When C solute at a Σ17 [001](410) symmetric tilt GB in fcc Cu (most stable site, solute coverage of 1 atom per 0.79 nm²) is calculated with r²SCAN, the nearest Cu neighbor distance of the C solute is 1.95 Å, the Bader charge of the carbon solute is -1.05 e and the volume of the Voronoi polyhedron around the C solute is 7.7 Å3.
When C at the coincidence interface of Cu(111) with O-terminated α-quartz SiO2(0001) (most stable site, one solute atom per 0.66 nm², matched at 4:1 surface cells, rotated by 0°, SiO2 strained by 2.8% and 2.8%) is calculated with r²SCAN (remark: an idealized interface, with no sites tried inside the SiO2; a lower, rearranged form isn't counted), the nearest Cu neighbor distance of the C solute is 1.89 Å, the Bader charge of the carbon solute is -0.94 e and the volume of the Voronoi polyhedron around the C solute is 8.3 Å3.